Task: estimate the r2SCAN meta-GGA result for a vacant O site near the interface of (001)-oriented monoclinic HfO2 on amorphous SiO2 (site 2.6 Å inside monoclinic HfO2, counted from interface 2, coordinated to 4 Hf) (remark: one site in one model; shallow levels aren't counted).
Answer: q_stable at E_F = E_VBM of monoclinic HfO2 2 e and defect charge state favoured when the Fermi level sits at the conduction-band minimum of m-HfO2 0.00 e